Calculated properties

* amorphous InGaZnO4 (a-InGaZnO4), O atom (of a hydroxyl; neighbours Ga at 1.88 Å (which has 4 O), Zn at 2.09 Å (5 O), Zn at 2.25 Å (5 O); H at 0.974 Å; 0.97 Å from the defect) at interstitial H (charge +1; as a hydroxyl; nearest metals Ga at 2.4 Å, Zn at 2.5 Å, Zn at 2.7 Å, Zn at 2.8 Å and Ga at 3.0 Å): HSE06 ΔSCF on r²SCAN geometries (remark: a learned potential made the glass; without the cell's charged background, about 0.2 eV higher per unit of positive charge) O 1s core-level binding energy shift relative to the O average in the defect-free film 1.93 eV
* Al2O3 on Al0.25Ga0.75N(0001), O atom (bonded to 3 Al at 1.78 to 1.93 Å; 3.0 Å from the defect's centre; 5.3 Å into the amorphous Al2O3 from the interface at the Ga face (0001) of Al0.25Ga0.75N) at an O vacancy (charge +1; spin moment 1 μB; 4.8 Å into the amorphous Al2O3 from the interface at the Ga face (0001) of Al0.25Ga0.75N) in a stack: r²SCAN ΔSCF on HSE06 geometries (remark: atoms' shifts narrowly missed their lab check; one small model of the interface; the glass has partly ordered; the mean of any spin-split line; atoms move off their sites) ΔBE (O 1s, same atom, with defect minus without) 0.23 eV
* amorphous HfO2 between TaN(001) electrodes with 4.8 more O per nm², O atom (bonded to 2 Hf at 2.01 to 2.10 Å and 1 Ta at 2.38 Å; 1.8 Å from the defect's centre; 2.2 Å into the amorphous HfO2 from the electrode's outer plane) at an O vacancy (3.8 Å into the amorphous HfO2 from the electrode's outer plane) in a stack: PBEsol ΔSCF on r²SCAN geometries (remark: atoms' shifts narrowly missed their lab check; one small model of the interface; the stack has a lower, rebuilt form) ΔBE (O 1s, same atom, with defect minus without) 0.76 eV, O 1s ΔBE, initial-state part (with defect minus without, same atom) 0.51 eV, O 1s chemical shift due to final-state effects, relative to the same atom in the defect-free system 0.25 eV
* corundum (Al2O3), magnesium substituting for aluminum paired with a hydrogen interstitial, charge 0, atom: O with 1 H at 1.00 Å, 3 Al at 1.90 to 2.16 Å and 1 Mg at 2.22 Å, 1.0 Å from the defect: HSE06 ΔSCF on r²SCAN geometries (remark: such values missed their lab check) O 1s core-level shift relative to the perfect crystal 2.01 eV
* nitrided SiO2 on Si(001), O atom (bonded to 2 Si at 1.61 to 1.62 Å with an angle of 158°; 3.3 Å from the defect's centre; 0.7 Å into the amorphous SiO2 from the interface) at an N dangling bond (backed by two Si) with O in place of the N (charge 0; 1.9 Å into the amorphous SiO2 from the interface) in a stack: HSE06 ΔSCF (remark: atoms' shifts narrowly missed their lab check; one small model of the interface) ΔBE (O 1s, same atom, with defect minus without) -0.15 eV
* α-cristobalite SiO2(101) with 4.9 single silanols per nm², O atom (in Cl3H2HfO3Ti; bonded to Ti and Hf) of the adsorbed product of the step Hf-O-H* + TiCl4 → Hf-O-TiCl3* + HCl (earlier: HfCl4 binds at O-H and loses Cl as HCl, then H2O replaces the grafted group's Cl with OH, releasing HCl (three times)), coverage 0.61 per nm²: HSE06 ΔSCF on r²SCAN+rVV10 geometries (remark: not checked against measurements; the product may have lower forms) ΔBE(O 1s) vs. gas-phase H2O (reference O bonded to 2 H) -3.32 eV
* amorphous In-Ga-Zn-O (In:Ga:Zn = 1:3:2), O atom (neighbours Ga at 1.87 Å (which has 4 O), Zn at 2.00 Å (5 O), In at 2.12 Å (5 O)), undefected host, quenched structure no. 1: r²SCAN ΔSCF (remark: not checked against measurements; a learned potential made the glass) O 1s core-level binding energy shift relative to the O average in the defect-free film -0.11 eV
* amorphous In-Zn-O with In:Zn = 1:1, O atom (neighbours Zn at 2.02 Å (which has 4 O), In at 2.08 Å (5 O), In at 2.12 Å (5 O), In at 2.32 Å (6 O); 2.94 Å from the defect) at an O vacancy holding one H (charge +1; as H on metal; the missing O was bonded to 4 In; nearest metals In at 2.1 Å, In at 2.2 Å, In at 2.8 Å, Zn at 3.2 Å and In at 3.2 Å): HSE06 ΔSCF on r²SCAN geometries (remark: not checked against measurements; a learned potential made the glass; includes a lasting rearrangement of the glass; without the cell's charged background, about 0.2 eV higher per unit of positive charge) O 1s core-level binding energy shift relative to the O average in the defect-free film 0.22 eV
* amorphous HfO2 with 6.7 OH per nm², O atom (bonded to Mo) of intact adsorbed MoOCl4, coverage 0.84 per nm²: PBEsol ΔSCF on r²SCAN+rVV10 geometries (remark: not checked against measurements; one small patch, and a learned potential made the glass; at best metastable, as a reacted form is lower; a bond of the surface opens; less sure, as electrons probably drifted into a level that the hole pulls down) O 1s XPS chemical shift referenced to the O atom bonded to Mo in the free MoOCl4 molecule -2.90 eV
* bare CoSi2(111), ending in a Si-Co-Si trilayer, O atom (in OH; bonded to H, and to Si of the surface; accepting an H bond from O) of reacted H2O2 (split into OH (on Si) and OH (on Co and Si)), coverage 0.91 per nm²: PBEsol ΔSCF on r²SCAN+rVV10 geometries (remark: not checked against measurements; other products may be lower) O 1s core-level shift relative to O bonded to H and O in gas-phase H2O2 (adsorbate-free surface's work function added) -4.10 eV
* monoclinic HfO2(001) on amorphous SiO2, O atom (bonded to 1 Si at 1.65 Å and 2 Hf at 2.11 to 2.27 Å; 2.4 Å from the defect's centre; 0.1 Å into the amorphous SiO2 from the interface) at an O vacancy (charge 0; 0.5 Å into the monoclinic HfO2 from the interface) in a stack: r²SCAN ΔSCF on HSE06 geometries (remark: atoms' shifts narrowly missed their lab check; one small model of the interface; includes this model's interface dipole) O 1s core-electron binding energy (CEBE) minus its mean inside the monoclinic HfO2 without the defect 0.93 eV
* p(2×1)-O/Mo(110) (0.5 ML, threefold hollow), O atom (in C8H8O2Ru; bonded to C, and to 2 Mo of the surface) of reacted tricarbonyl(1,3-cyclohexadiene)ruthenium (split into C8H8O2Ru (on Mo and O) and CO (on Mo)), adsorbed at an areal density of 0.89/nm²: r²SCAN ΔSCF on r²SCAN+rVV10 geometries (remark: not checked against measurements; other products may be lower) core-level O 1s binding-energy shift (relative to O bonded to C in gaseous Ru(chd)(CO)3, after adding the adsorbate-free surface's work function) -2.39 eV, initial-state part of the O 1s shift (relative to O bonded to C in gaseous Ru(chd)(CO)3, after adding the adsorbate-free surface's work function) 0.57 eV, final-state (screening) part of the O 1s shift (relative to O bonded to C in gaseous Ru(chd)(CO)3, after adding the adsorbate-free surface's work function) -2.96 eV
* cubic In2O3, tin substituting for indium paired with an oxygen self-interstitial, charge -1, on the In site with 6 O at 2.13 to 2.23 Å, atom: O with 1 Sn at 2.06 Å, 3 In at 2.15 to 2.31 Å and 6 O at 2.49 to 2.65 Å, part of the defect: PBEsol ΔSCF on r²SCAN geometries (remark: such values missed their lab check) O 1s core-level shift relative to the perfect crystal -1.31 eV
* a-HfO2/a-In2O3 stack, O atom (bonded to 3 In at 2.06 to 2.13 Å; 3.1 Å from the defect's centre; 2.8 Å into the amorphous In2O3 from the interface) at an O vacancy with added NH (charge 0; 1.0 Å into the amorphous In2O3 from the interface) in a stack: r²SCAN ΔSCF on HSE06 geometries (remark: atoms' shifts narrowly missed their lab check; one small model of the interface) ΔBE (O 1s, same atom, with defect minus without) 0.04 eV
* amorphous In-Ga-Zn oxide (In:Ga:Zn = 5:1:3), O atom (neighbours Zn at 1.98 Å (which has 4 O), In at 2.15 Å (6 O), In at 2.20 Å (6 O); 2.67 Å from the defect) at interstitial H (charge -1; as H on metal; nearest metals Zn at 1.7 Å, In at 1.8 Å, Zn at 2.6 Å, Zn at 3.1 Å and Ga at 3.2 Å): HSE06 ΔSCF on r²SCAN geometries (remark: not checked against measurements; a learned potential made the glass; usually not the lowest form at this charge; without the cell's charged background, about 0.2 eV higher per unit of positive charge) O 1s core-level binding energy shift relative to the O average in the defect-free film -0.73 eV
* GeO2-covered Ge(110), O atom (bonded to 2 Ge at 1.74 to 1.79 Å with an angle of 132°; 0.1 Å into the amorphous GeO2 from the interface) in a stack: HSE06 ΔSCF (remark: atoms' shifts narrowly missed their lab check; one small model of the interface) O 1s XPS peak shift towards higher binding energy from the average position inside the amorphous GeO2 -0.79 eV
* amorphous In-Ga-Zn oxide (In:Ga:Zn = 2:3:1), O atom (of those within 4 Å) whose 1s level changes most at an O vacancy holding one H (charge +1): LAK ΔSCF on r²SCAN geometries (remark: not checked against measurements; a learned potential made the glass; without the cell's charged background, about 0.2 eV higher per unit of positive charge; some sites include a lasting rearrangement of the glass) mean O 1s core-level binding-energy shift over 6 sites (relative to the O mean in the defect-free film) 0.19 eV, O 1s core-level binding energy shift relative to the O average in the defect-free film (minimum over 6 sites) -0.30 eV, O 1s binding energy minus its mean over O atoms in the defect-free film, highest of 6 sites 0.69 eV
* model 2 of the amorphous SiO2/amorphous InGaZnO4 heterostructure, O atom (bonded to 2 Si at 1.67 to 1.73 Å and 1 In at 2.26 Å; 5.1 Å from the defect's centre; 1.8 Å into the amorphous SiO2 from the interface) at an O vacancy (charge 0; 0.4 Å into the amorphous SiO2 from the interface) in a stack: HSE06 ΔSCF (remark: atoms' shifts narrowly missed their lab check; one small model of the interface; includes a wider rearrangement of the stack; includes this model's interface dipole) O 1s binding energy shift relative to the average inside the defect-free amorphous InGaZnO4 2.34 eV
* bare Co(0001) slab, O atom (bonded to H and C, and to Co of the surface) of intact adsorbed iPrOH, adsorbed at an areal density of 1.19/nm²: PBEsol ΔSCF on r²SCAN+rVV10 geometries (remark: not checked against measurements; the hole is probably overscreened in this small cell) core-level O 1s binding-energy shift (relative to O bonded to H and C in gaseous iPrOH, after adding the adsorbate-free surface's work function) -0.72 eV
* Si, substitutional indium dopant paired with an oxygen interstitial, charge +1, atom: O with 2 Si at 1.64 to 1.68 Å, part of the defect: HSE06 ΔSCF on r²SCAN geometries (remark: such values missed their lab check; one k-point can split like atoms by about 0.3 eV) ΔE_B(O 1s) relative to O_i (q = 0) 0.91 eV
* HfO2/SiO2:N/Si(001), O atom (bonded to 2 Si at 1.61 to 1.69 Å with an angle of 133°; 1.6 Å from the defect's centre; at the Si/SiO2 interface at the channel's upper face) at a Si dangling bond (backed by two Si and one O) (charge +1; 0.9 Å into the Si from the Si/SiO2 interface at the channel's upper face) in a stack: HSE06 ΔSCF (remark: atoms' shifts narrowly missed their lab check; one small model of the interface) O 1s core-level shift relative to the mean binding energy inside the defect-free amorphous SiO2 on the channel's upper face -0.10 eV
* amorphous In-Ga-Zn-O (In:Ga:Zn = 1:3:6), O atom (of a hydroxyl; neighbours Zn at 2.04 Å (which has 5 O), Zn at 2.09 Å (4 O), In at 2.15 Å (6 O); H at 1.028 Å; 1.03 Å from the defect) at interstitial H (charge +1; as a hydroxyl; nearest metals Zn at 2.5 Å, Zn at 2.7 Å, In at 2.7 Å, Zn at 2.7 Å and Ga at 2.8 Å): LAK ΔSCF on r²SCAN geometries (remark: a learned potential made the glass; includes a lasting rearrangement of the glass; without the cell's charged background, about 0.2 eV higher per unit of positive charge) O 1s core-level binding energy shift relative to the O average in the defect-free film 0.56 eV
* amorphous In-Ga-O with In:Ga = 1:5, hydroxyl's O at interstitial H (charge +1): HSE06 ΔSCF on r²SCAN geometries (remark: a learned potential made the glass; without the cell's charged background, about 0.2 eV higher per unit of positive charge; some sites include a lasting rearrangement of the glass) mean O 1s core-level binding-energy shift over 8 sites (relative to the O mean in the defect-free film) 1.41 eV, O 1s core-level binding energy shift relative to the O average in the defect-free film (minimum over 8 sites) 1.06 eV, O 1s binding energy minus its mean over O atoms in the defect-free film, highest of 8 sites 1.73 eV, mean shift in O 1s core-electron binding energy (ΔCEBE) across the 4 sites whose first coordination shell is 2 Ga, measured from the O average in the defect-free film 1.44 eV, O 1s XPS binding energy shift from the oxygen average of the defect-free film, mean of the 3 sites coordinated to 1 In and 1 Ga 1.46 eV
* orthorhombic Hf0.5Zr0.5O2(100) on amorphous SiO2, O atom (bonded to 1 Zr at 2.08 Å and 2 Hf at 2.10 to 2.23 Å; 1.9 Å into the orthorhombic Hf0.5Zr0.5O2 from the interface) in a stack: PBEsol ΔSCF on HSE06 geometries (remark: atoms' shifts narrowly missed their lab check; one small model of the interface; the alloy is an ordered stand-in) O 1s CLS (ref. mean BE inside o-Hf0.5Zr0.5O2) 0.04 eV, initial-state part of the O 1s shift (relative to the mean line inside the orthorhombic Hf0.5Zr0.5O2) 0.05 eV, final-state (screening) part of the O 1s shift (relative to the mean line inside the orthorhombic Hf0.5Zr0.5O2) -0.01 eV
* m-ZrO2, carbon substituting for oxygen paired with a hydrogen interstitial, charge +1, on the O site with 3 Zr at 2.05 to 2.16 Å, atom: O with 1 C at 1.50 Å and 3 Zr at 2.18 to 2.23 Å, 1.5 Å from the defect: HSE06 ΔSCF on r²SCAN geometries (remark: such values missed their lab check) oxygen 1s core-electron binding energy minus its value at the same site in the defect-free lattice 1.93 eV, O 1s core-level binding energy shift relative to the average over O sites in the perfect crystal 1.68 eV
* HfO2-covered Ge(001), O atom (bonded to 3 Hf at 2.16 to 2.23 Å; 1.5 Å into the amorphous HfO2 from the interface) in a stack: HSE06 ΔSCF (remark: atoms' shifts narrowly missed their lab check; one small model of the interface) O 1s XPS peak shift towards higher binding energy from the average position inside the amorphous HfO2 -0.79 eV
* TiN(001)/a-HfO2/TiN(001) stack, O atom (bonded to 3 Hf at 2.01 to 2.27 Å; 1.7 Å from the defect's centre; 3.5 Å into the amorphous HfO2 from the electrode's outer plane) at an O vacancy (2.0 Å into the amorphous HfO2 from the electrode's outer plane) in a stack: r²SCAN ΔSCF (remark: atoms' shifts narrowly missed their lab check; one small model of the interface; the stack has a lower, rebuilt form) ΔBE (O 1s, same atom, with defect minus without) 0.65 eV
* amorphous HfO2 between Ti3AlC(001) electrodes, O atom (bonded to 3 Hf at 2.06 to 2.07 Å; 2.4 Å from the defect's centre; 3.9 Å into the amorphous HfO2 from the electrode's outer plane) at an O vacancy (1.8 Å into the amorphous HfO2 from the electrode's outer plane) in a stack: r²SCAN ΔSCF (remark: atoms' shifts narrowly missed their lab check; one small model of the interface; the stack's own moments are left out; the shift's zero is unsure by a few tenths of an eV) O 1s core-level shift relative to the mean binding energy 3 to 5.5 Å from the metal in defect-free amorphous HfO2 -0.54 eV